formula; case; theory; remark; vertical emission energy for recombination of a valence band hole with the defect in charge state -4 [eV]
monoclinic HfO2; Ru dopant on a Hf site, net spin 1 μB at charge -3 and 0 μB at charge -4, in a metastable form at charge -3; HSE06; "one charge is never the lowest (negative U); a lower electronic state was found; the host also self-traps holes; such energies were too low in their lab check"; 3.09